zircon (ZrSiO<sub>4</sub>), In<sub>Si</sub> by DD-RSH-CAM (remark: this charge state isn't settled) → minimum In–O interatomic distance in charge state -3 2.06 Å, off-centre displacement of the In atom at charge -3 0.67 Å